compound  space group  case  experiment  functional  remark  calculated band gap [eV]
hexagonal CaNiSi2  P63/mmc  (11-20) facet, film thickness 3.8 Å  -  r2SCAN+rVV10  -  0.0
monoclinic Cu8Li5Zn  C2/m  -  -  GGA-PBEsol  -  0.0
BaSrPdAg  C2  -  -  HISS  -  0.0
orthorhombic TiFeH  Pmma  -  -  AM05  -  0.0
Pb5S2SeTe2  Imm2  (010) surface, 9.3 Å film  -  HSEsol  -  1.3
cubic NbW  Fd-3m  -  -  r²SCAN  -  0.0
MoPd12  Im-3  -  -  HSE  -  0.0
tetragonal Hf2Pt2GaBi  I-42d  (1 1 0) facet, film thickness 8.9 Å  -  GGA-PBEsol  -  0.0
MgCdZn3Te5  -  (010) film, about 9 Å thick (on the ordered crystal's own axes), with O for the outermost Te  -  HISS  -  2.4
rhombohedral LuCuO2  R-3m  (11-20) facet, film thickness 6.8 Å  -  MS1  -  2.3
rhombohedral V2CGe  R3m  -  V2CGe (MAX phase, P63/mmc): band gap 0 eV (a metal, no gap)  GGA-PBEsol  -  0.0
tetragonal PtIn5  I4/mcm  (1 0 0) facet, film thickness 10.5 Å  -  r2SCAN+SOC  -  0.0
rhombohedral Nb2RuCo3  R-3m  -  -  r²SCAN  -  0.0
K2NaNbSe4  -  film, in (100) orientation,, ≈12-Å-thick layer with the outermost Se substituted by Te, indices in the ordered crystal's lattice basis  -  TM  -  1.4
CoNiCu3  -  (11-20) film, about 7 Å thick, with Ir for the outermost Co  -  HSE  -  0.0
Zr3RuO  -  film, in (110) orientation,, ≈9-Å-thick layer with the outermost Zr substituted by Ti, indices in the ordered crystal's lattice basis  -  HSE  -  0.0
chalcopyrite lithium aluminum ditelluride  -  -  -  DFT-LDA  -  2.4
rhombohedral BaRh2Zn  R-3m  (11-20) facet, film thickness 11.1 Å  -  GGA-PBEsol  -  0.0
orthorhombic MnFeCo2As2  Pmc21  -  -  r²SCAN  -  0.0
CaZn2Al2  P4/nmm  -  -  HSE  -  0.0
monoclinic SrV2O6 (strontium metavanadate)  C2/c  (0 0 1) facet, film thickness 8.4 Å  -  HSE  -  4.3
rhombohedral Ag4Al3  R3  -  -  HSE  -  0.0
Pb4SnSe3TeS  Pm  -  -  HSE  -  0.3
orthorhombic FeGeOS  P212121  -  -  HSE  -  0.0
tetragonal Pt4Ni4Ga  I4/mmm  -  -  HSE  -  0.0
Sn2Si7C  R3m  (11-20) surface, 5.8 Å film  -  HSE  -  0.0
monoclinic Mo2S2SeTe  Pm  -  -  r2SCAN+D3(BJ)  -  0.8
CsCl-type CaPd  -  -  -  HISS  -  0.0
orthorhombic Pd2Cd3In3  Amm2  -  -  N12  doubtful: it relaxed to a cell whose proportions differ from the given one's by over 8%  0.0
tetragonal Sr8Ag  I4/mmm  -  -  HISS  -  0.0
α-thorium chloride  -  (0 0 1) facet, film thickness 12.8 Å  -  HISS+SOC  -  6.2
monoclinic Sb2Te5  C2/m  isolated sheet, number of layers: 2  -  HSE06+D3(BJ)  -  1.0